{"formula": "As substituting for Si at the Σ9 (221)[1-10] symmetric tilt grain boundary in diamond-cubic Si", "case": "charge +1, one solute atom per 1.33 nm²", "xc": "r2SCAN", "remark": "not checked against measurements; no finite-size charge correction", "E_seg,min (from a bulk Si substitutional site, negative if bound) [eV]": -0.13}